First-principles data

PBE+D4 run on cubic BaHg (Pm3̄m), +2% (001) biaxial strain (remark: doubtful) finished: strain energy per atom = 4.740 meV/atom
DFT (PBE) run on orthorhombic ordered Ta₀.₅Nb₀.₅C (Imm2) finished: enthalpy of formation = -0.2 eV atom⁻¹
GFN1-xTB (tight binding) run on trigonal InGaAlAs₃ (P3m1), under uniaxial strain of +0.75% in the [112̄0] direction finished: volume = 24 A^3/atom
DFT (PBE) run on cubic AgSbO₃ (Pm3̄m) finished: calculated band gap = 0.0 eV; vs measured: AgSbO3 (phase not stated): band gap 2.4 eV